{"compound": "CrB-type NbB", "space_group": "Cmcm", "method": "r2SCAN+rVV10", "E_form [eV/atom]": -0.87}
{"compound": "GeSi₃Ti₂", "space_group": "C222₁", "method": "GGA-PBEsol", "crystal density [g/cm3]": 4.92, "energy above the lowest-energy combination of other phases [meV/atom]": 15, "density of states at the Fermi energy [per eV per atom]": 0.38}
{"compound": "InGa3As4", "space_group": "P-43m", "method": "r2SCAN+rVV10", "volume per atom [Å³/atom]": 23.9}
{"compound": "O₄₀Pb₂₅Ti₇", "space_group": "P1", "system": "spin polarization neglected", "method": "r2SCANh", "volume per atom [Å³/atom]": 18.2}
{"compound": "LiTaTeO6", "space_group": "R3", "method": "HSE", "volume per atom [Å³/atom]": 11.3}
{"compound": "Fe₄MnSi₂V", "space_group": "P4/mmm", "method": "r²SCAN", "maximum on-site magnetic moment [μ_B]": 2.70, "saturation magnetization [T]": 0.00, "abs((N_↑ − N_↓)/(N_↑ + N_↓)) at E_F [%]": 0.00, "energy of the lowest non-ferromagnetic order relative to the ferromagnetic state [meV per magnetic atom]": -17}
{"compound": "MgSi", "space_group": "P21/m", "method": "r²SCAN", "mean energy for a set of vacant lattice sites [eV]": 0.90}
{"compound": "Cu16MgCd7Sn8S32", "space_group": "I-42m", "method": "r2SCANh", "magnetic moment per atom [Bohr magnetons per atom]": 0.00}
{"compound": "Ge₃₂IrSi₃₁", "space_group": "P4̄3m", "method": "r²SCAN", "magnetic moment per atom [Bohr magnetons per atom]": 0.00}
{"compound": "epsilon1-Cu3Ge", "space_group": "Pmmn", "method": "GGA-PBEsol", "crystal density [g/cm3]": 8.95, "density of states at the Fermi energy [per eV per atom]": 0.27}
{"compound": "Ca₂O₇V₂", "space_group": "P1̄", "system": "(100) surface plane", "method": "r²SCAN", "ionization potential (IP) [eV]": 7.08}
{"compound": "Cu2GaBSe4", "space_group": "I-4", "method": "HSE06+D3", "computed band gap E_g [eV]": 2.35}
{"compound": "OsSi", "space_group": "Pm3̄m", "system": "(100) surface plane", "method": "r²SCAN", "vacuum work function [eV]": 4.61}
{"compound": "Lu(SeO3)F", "space_group": "P-1", "system": "no spin", "method": "r²SCAN", "shear modulus [GPa]": 29, "modulus of elasticity [GPa]": 70.4}
{"compound": "CdHg₄Se₄Te", "space_group": "I4̄m2", "method": "GGA-PBEsol", "E_form [eV/atom]": -0.26}
{"compound": "UN2", "space_group": "Fm-3m", "method": "r2SCAN+rVV10", "crystal density [g/cm3]": 12.20, "energy above the lowest-energy combination of other phases [meV/atom]": -58, "energy of cohesion [eV/atom]": 6.82, "measured": "density 11.73 g/cm³ (face-centred cubic)"}
{"compound": "CaO₇Ti₂Zr", "space_group": "P1̄", "method": "derived from HSE06, and from the study of self-trapping (r2SCAN, with the carrier's self-interaction removed), with any spin-orbit correction", "computed energy gap, corrected for any spin-orbit coupling, minus the depth of the self-trapped electron state below the CBM [eV]": 3.38}
{"compound": "Ti8C3N2", "space_group": "R-3m", "system": "(01-12) surface", "method": "the study of a molecule's splitting in DFT (r2SCAN, on a path from the gas that only a learned potential relaxed)", "remark": "on the Ti2C side of (01−12)", "E_a(H₂(g) dissociative adsorption, r2SCAN) [eV]": 0}
{"compound": "Sr3CaCl4F4", "space_group": "P4mm", "method": "derived from HSE06, and from the study of self-trapping (r2SCAN, with the carrier's self-interaction removed), with any spin-orbit correction", "computed energy gap, corrected for any spin-orbit coupling, minus the depth of the self-trapped hole (STH) state measured from the VBM [eV]": 4.04}
{"compound": "C₂TaV₂", "space_group": "R3̄m", "system": "dilute-limit Au incorporation", "method": "r²SCAN", "gold heat of solution [eV]": 2.02, "gold solution energy E_sol at saturation [eV]": 2.10, "ΔV per Au atom [Å3]": 12.8}
{"compound": "wurtzite-derived Mg2SbN3", "space_group": "Cmc21", "method": "r²SCAN", "minimum swap energy ΔE_swap over pairs of unlike atoms [eV]": 2.55}
{"compound": "AlHfZn", "space_group": "Imma", "system": "(010) surface plane", "method": "r²SCAN", "surface energy per unit area [J/m2]": 1.88}
{"compound": "O₇SbSm₃", "space_group": "Cmcm", "method": "HSE", "remark": "4f levels left out", "computed band gap E_g [eV]": 4.56}
{"compound": "LiZnP", "space_group": "F-43m", "method": "r2SCANh", "computed minimum vertical gap between the valence and conduction bands [eV]": 2.71, "crystal density [g/cm3]": 3.69, "energy above the lowest-energy combination of other phases [meV/atom]": -133}
{"compound": "La2Zr2O7", "space_group": "Fd-3m", "method": "r²SCAN", "optical dielectric constant calculated with r2SCAN": 4.46}
{"compound": "Co₃La₂O₉Sr", "space_group": "P1̄", "method": "r²SCAN", "bulk modulus B_0 [GPa]": 176}
{"compound": "Pt2In3", "space_group": "P-3m1", "system": "(01-11) surface", "method": "r2SCAN+rVV10", "surface energy per unit area [J/m2]": 1.11}
{"compound": "CeIr₃", "space_group": "R3̄m", "system": "(101̄1) surface plane", "method": "r²SCAN", "vacuum work function [eV]": 3.15}
{"compound": "Cs2Na2Bi", "space_group": "R-3m", "method": "r2SCAN+rVV10", "E_form [eV/atom]": -0.37}
{"compound": "As₂Mg₃O₈", "space_group": "R3̄m", "method": "r²SCAN", "crystal density [g/cm3]": 4.22, "energy above the lowest-energy combination of other phases [meV/atom]": 39, "energy of cohesion [eV/atom]": 4.78}
{"compound": "AuCu3-type Sn₃Th", "method": "r2SCAN+rVV10", "elongation of the equilibrium crystal habit": 1, "ECS flatness": 1, "⟨γ⟩_Wulff [J/m2]": 0.832, "E_form (5 nm NP) [eV/atom]": -0.295, "particle sphericity from the Wulff construction": 0.92}
{"compound": "In2SnTe", "space_group": "P4/nmm", "method": "r2SCAN+rVV10", "E_form [eV/atom]": -0.03}